Calculated properties

Within mBEEF, Ni6In2N [Fm-3m] (remark: doubtful: the average over energy may be far from the value at the Fermi level itself, and can even change the other way) is found to have a DOS near EF (about ±0.4 eV) of 0.560 states/eV per atom. Within PBEsol, S substituting for P (next to 1 P and 3 Pd) in Pd3AuP8 [R-3] (3.12% S) is found to have a DOS near EF (about ±0.4 eV) of 0.368 states/eV per atom.